* KPH [P1, triclinic], +3% strain along [100], no Poisson relaxation: evGW0@r2SCAN calculated Eg 4.09 eV
* MgTi3Co4 [R-3m, rhombohedral]: PBEsol+DMFT calculated Eg 0.00 eV
* Tl2RbAsF6 [Fm-3m]: LDA calculated Eg 2.10 eV
* tetragonal BaTiO3, +1.2% axial strain in the [110] direction: PBEsol calculated Eg 1.80 eV; vs experiment: unstrained BaTiO3 (P4mm): band gap = 3.25 eV
* La3TiSb5 [P6_3/mcm, hexagonal], -1% axial strain in the [11-20] direction: MS-PBEl calculated Eg 0.00 eV
* Pt5Ni [P4/mmm, tetragonal], FM: r2SCAN calculated Eg 0.00 eV
* In2Au4SbAs [I4/mmm]: SCAN+rVV10 calculated Eg 0.00 eV
* LiAcFeH6 [P3m1, trigonal], -1% axial strain in the [0001] direction: B3LYP calculated Eg 3.12 eV
* ordered GeS0.25Se0.25Te0.5 [P-4m2, tetragonal]: LDA calculated Eg 0.00 eV
* CaO2 [Fm-3m]: AM05 (remark: doubtful: a missing or small moment may come from starting with too little spin, or none) calculated Eg 0.00 eV
* C2H4N2S2 [P2_1/c, monoclinic]: CAM-B3LYP calculated Eg 6.09 eV
* Cd3Be2Se4Te [Imm2, orthorhombic]: GW (G₀W₀@HSE06) calculated Eg 1.95 eV
* InAl2Sb3 [Imm2, orthorhombic], +1.5% [010]/[100] shear strain: PBE0@PBE calculated Eg 1.97 eV
* BaRhIrSn2 [I-4m2], -1.2% biaxial strain in the (100) plane: mBEEF calculated Eg 0.00 eV
* MgLa4Ag2Zn [R-3m], +1% uniaxial strain along [0001]: PBEsol calculated Eg 0.00 eV
* FeSe [P63/mmc]: HSE06 (remark: not the ground state) calculated Eg 0.00 eV
* TiMoTaC3 [C2/c, monoclinic]: r2SCAN calculated Eg 0.00 eV
* Ca2ZrO4 [I4/mmm, tetragonal]: HSE06 calculated Eg 4.66 eV
* TiZrTaSe6 [P3m1, trigonal], -1.5% biaxial strain parallel to (0001): r2SCAN+rVV10 calculated Eg 0.00 eV
* HI3 [P2_1/m, monoclinic], under an applied pressure of 3 GPa: PBEsol+D3(BJ) calculated Eg 0.15 eV
* Zr2GeC MAX phase [P6_3/mmc, hexagonal], +0.75% biaxial strain parallel to (0001): WC calculated Eg 0.00 eV
* Y2Pt6B [Fm-3m, cubic], in the unit cell of Sc2Pt6B: PBEsol calculated Eg 0.00 eV
* In3ScO6 [R-3, rhombohedral], in the unit cell of Y3ScO6: PBEsol calculated Eg 1.45 eV
* Au3InSbBi [P21/m]: r2SCAN calculated Eg 0.00 eV